Simulation summary

Task: estimate the DFT (PBEsol) result for monoclinic Pt₂SnHfS₈ in C2/c.
Answer: ΔEf -0.7 eV/atom